Simulation summary

ordered Cd0.5Zn1.5SbN3 (space group P21)
functional: r²SCAN+rVV10
enthalpy of formation: 0.05 eV per atom

stannite Cu2CdSiTe4 (space group I-42m)
functional: r²SCAN
bulk modulus: 54 GPa

Mg2SeS (space group R-3m)
functional: evGW0
calculated bandgap energy: 4.00 eV

BaPd2Si2 (space group P4/mmm)
functional: r²SCAN
bulk modulus: 88 GPa

Cs4TiSiAs4 (space group I222)
functional: r²SCAN+rVV10
calculated bandgap energy: 0.76 eV

CuWO4 (space group Cmmm)
functional: r²SCAN+U
shear modulus: 62 GPa
Young's modulus E: 156 GPa

SmAgTiO4 (space group P-421m)
functional: HSE06
remark: 4f levels left out
calculated bandgap energy: 2.88 eV

ScTa2N (space group I4/mmm)
functional: r²SCAN
D_calc: 11.65 g cm⁻³
energy relative to competing phases: 75 meV atom⁻¹
cohesive energy (E_coh): 7.20 eV per atom
density of states at the Fermi level: 0.56 per eV per atom

In2(CO3)3 (space group R-3c)
functional: HSE06
magnetic moment: 0.00 μB/atom

Th2GeAs (space group R-3m)
functional: r²SCAN
magnetic moment: 0.00 μB/atom

La2Bi3Ga3O12 (space group P63)
functional: HSE06
magnetic moment: 0.00 μB/atom

LiZn6IO4F12 (space group Pmmm)
functional: r²SCAN+rVV10
D_calc: 5.00 g cm⁻³
energy relative to competing phases: 72 meV atom⁻¹
cohesive energy (E_coh): 3.60 eV per atom

MgAl2O4 (space group P4122)
functional: TASK
TASK-calculated energy separation between the lowest direct gap and the fundamental gap: 0.00 eV

Ga3Mo2S7 (space group P-6)
functional: HSE06 with spin-orbit coupling
direct–fundamental bandgap difference ΔEg in HSE06 with SOC: 0.24 eV

Zn3BeTe4 (space group Cmcm)
functional: r²SCAN+rVV10
magnetic moment: 0.00 μB/atom

Sc2Ge3O9 (space group R-3c)
functional: HSE06
enthalpy of formation: -2.18 eV per atom